First-principles data

With HSE06, we obtain for a regular Si atom (as a self-trapping site) near the interface of amorphous HfO2 on amorphous SiO2 (at a depth of 2.9 Å in amorphous SiO2 from interface 1, 4-fold coordinated by O) (remark: one site in one model; one charge is only metastable; a nearby site is lower; not converged with the cell's size; this method missed its lab check) a vertical level above valence band of amorphous HfO2 (charge -2 to -1) of 3.60 eV, a relaxation energy after the vertical transition (charge -2 to -1) of 2.09 eV and a mass-weighted displacement ΔQ between the charge states (-1/-2) of 8.8 amu^½ Å.